{"compound": "orthorhombic Ga2Ru", "space_group": "Fddd", "method": "strained cells' stresses (r2SCAN+rVV10)", "longitudinal modulus, as AMSET was given it [GPa]": 324}
{"compound": "cubic Re2MoTi", "space_group": "Fm-3m", "method": "r²SCAN", "volume [Å³ per atom]": 15.1}
{"compound": "rhombohedral Fe3MnZr2", "space_group": "R-3m", "system": "j: 1.4, double counting: fixed, bands: r2scan, kelvin: 600", "method": "r2SCAN+DMFT at 600 K with J = 1.4 eV and a fixed double counting", "resistivity's change with a tenth of the assumed scattering rate [%]": 2, "paramagnet's power factor at 600 K by DMFT [μW/(cm K²)]": 0.0, "paramagnet's electronic thermal conductivity at 600 K by DMFT [W/(m K)]": 10.8}
{"compound": "LiNO3", "space_group": "R-3c", "method": "HSE06", "computed band gap [eV]": 5.11}